DFT results

| compound | space group | functional | bulk modulus [GPa] |
|---|---|---|---|
| Y5Ag | C2/m, #12 | r²SCAN | 43 |
| BaY4Zn5 | P4/mmm | r²SCAN | 54 |
| HfGeTe | P4/nmm, #129 | r2SCAN+rVV10 | 50 |
| Ba3Mg2In9 | Immm, #71 | r²SCAN | 38 |
| HfVO4 | I41md, #109 | r2SCAN+U | 177 |
| Hf4NbC5 | I4/m, #87 | r²SCAN | 260 |
| GdCuGe | P63/mmc | r²SCAN | 94 |
| Mg2Ga2Se2S3 | P-3m1, #164 | r2SCAN+rVV10 | 43 |
| Sr6RhPd | Amm2 | r2SCAN+rVV10 | 21 |
| La5Au | P4/mmm | r²SCAN | 33 |
| CsGaUO2(PO4)2 | P-1, #2 | r²SCAN | 32 |
| K2Fe(SO4)2·2H2O | P-1, #2 | r2SCAN+U | 36 |
| Ca2AgTeO6 | P1, #1 | r²SCAN | 102 |
| TiRhPdAl | I-4m2, #119 | r²SCAN | 194 |
| Cs2CuBr7 | I4/mmm, #139 | r2SCAN+rVV10 | 17 |
| Y5Zn | P4/mmm | r²SCAN | 45 |